- LiGaTaP3 (Ama2, orthorhombic): DFT (PBE) (remark: doubtful: it includes the strain energy of another functional's geometry) enthalpy of formation -0.32 eV/atom